| crystal | space group | case | method | average distance from In to its 4 nearest neighbors [angstrom] |
|---|---|---|---|---|
| InGaAlAs<sub>2</sub>Sb | Pmn2<sub>1</sub> | (2,2) superlattice | GGA-PBE | 2.702 |
| Ga<sub>2</sub>AlInP<sub>4</sub> | P222<sub>1</sub> | (2,2) superlattice | GGA-PBE | 2.542 |
| InGaAl2N4 | P222_1, no. 17 | 2 + 2 superlattice | GGA-PBE | 2.147 |